First-principles data

Ca2LaPt2PdSn3 [No. 38] by r2SCAN -> E_f -0.98 eV atom⁻¹
Ca2ScBiSn2O9 [No. 65] by MACE-MPA-0 (machine-learned potential) -> E_f -2.25 eV atom⁻¹